DFT results

Ag₄CaGa₂Mg (R3̄m) was studied in r2SCAN, where its plasma frequency equals 6.27 eV, its rms electron group velocity at E_F equals 9.46 ×10⁵ m/s, its interconnect figure of merit ρλ equals 12.4 ×10⁻¹⁶ Ω m², its lowest plasma frequency ω_p equals 5.35 eV, its max. plasma freq. equals 6.68 eV and its best-axis ρλ equals 10.9 ×10⁻¹⁶ Ω m².